First-principles data

Task: estimate the RPBE//rev-vdW-DF2 result for the reaction Ir(MeCp)(cod)* + O* → Ir(cyclo[C(CH2)CHCHCHCH])(cod)* + OH* on Ir(211) precovered with 7.7 O per nm² (1.82 nm² cell, cod: 1,5-cyclooctadiene) (remark: an adsorbed state may be short-lived).
Answer: activation barrier from the separately adsorbed reactants 1.12 eV

Q: What does RPBE//rev-vdW-DF2 give for HCOOH* + I* → HCOO* + HI* over Mo(110) at an I precoverage of 5.3 per nm² (surface cell area 1.12 nm²) (remark: the layer rearranges into a higher form than its reference, and a lower one may exist)?
A: The activation barrier from the separately adsorbed reactants is 1.08 eV, the reverse activation barrier from the separately adsorbed products is 0.69 eV and the energy of the transition state less that on the clean surface, both relative to the gas is 1.99 eV.

Task: estimate the rev-vdW-DF2 result for the reaction Rh(acac)(CO)2* + H* → Rh(CO)2* + Hacac* on Rh(211) precovered with 11.2 H per nm² (1.78 nm² cell, Hacac: acetylacetone (enol), acac: acetylacetonate) (remark: this method missed its lab check on clean surfaces' barriers; the barrier may be too low, as DFT didn't follow the whole path; DFT didn't follow the whole path).
Answer: activation barrier from the separately adsorbed reactants 0.43 eV